lime (CaO) by rigid-ion Morse (force field) => bulk elastic modulus 120 GPa [observed: bulk modulus = 112.5 GPa (rock salt, single crystal, 298 K, adiabatic, ultrasonic pulse)]
VWN₂ (#44) by PBEsol => average volume per atom 9.3 Å^3/atom
Pb2CdI6 (P3m1) by rev-vdW-DF2 => heat of formation -0.89 eV/atom
MnN2O6 (Pa-3), -2% uniaxial strain along [111] by PET-OMat-S (machine-learned potential) => strain energy E_s 0.726 meV per atom, uniaxial tensile stress (negative in compression) -0.871 GPa
ordered SnS₁.₅Se₀.₅ (#8), +1.2% biaxial strain parallel to (100) by PBE+D3(BJ) => first-shell Sn bond distance (max.) 2.718 Å, perpendicular strain ε_⊥ along the (100) normal -1.056 %
LuIn₃ (#221) by PBEsol+SOC (remark: doubtful) => avg. Fermi velocity v_F 7.071 10⁵ m/s
HfSi₅N₈ (#166) by GFN1-xTB (tight binding) => elastic tensor component C13 130.2 GPa, elastic tensor component C33 430.0 GPa, elastic tensor component C44 143.5 GPa
w-aluminum nitride, -0.75% biaxial strain parallel to (0001) by r2SCAN+D3(BJ) => frequency of the lowest Γ-point optical mode (negative values denote imaginary frequencies) 246.5 cm^-1, mean high-frequency relative permittivity 4.172, direction-averaged n(0) 2.043, optical birefringence (extraordinary minus ordinary) 0.051 [observed: unstrained AlN (P63mc): electronic permittivity = 4.6, refractive index = 2.11 (at 1550 nm, 300 K)]